DFT results

| Formula | Symmetry | Case | Method | Remark | Change in rigid work of separation per Os atom relative to the pure crystal [eV] | Rigid-block cohesive strength estimated at the separation of maximum traction in r2SCAN [GPa] | Relative change in maximum cleavage stress with respect to the pristine crystal, estimated at the separation where the r²SCAN traction peaks [%] |
|---|---|---|---|---|---|---|---|
| ruthenium metal | #194 | (0001) cleavage through a layer of substitutional Os on Ru sites, 3.95 Os per nm² or 1 per 4 primitive cells of the plane, neutral cell, cut between atomic planes 2.13 Å apart | RPBE on rescaled r²SCAN geometries | not checked against measurements | 0.12 | 35.8 | 2.6 |